Calculated properties

r²SCAN+D4 run on bcc elemental potassium finished: K0 = 4 GPa [measured: bulk modulus = 3.2 GPa (bcc, 298 K)]